DFT results

At the MS2 level, Sr<sub>2</sub>PdGa<sub>3</sub> in No. 187 shows a DOS near E<sub>F</sub> (about ±0.2 eV) of 0.631 states/eV per atom.

At the LDA level, Hf2SiPTe2 in P-4m2, no. 115 shows a DOS near E<sub>F</sub> (about ±0.2 eV) of 0.236 states/eV per atom.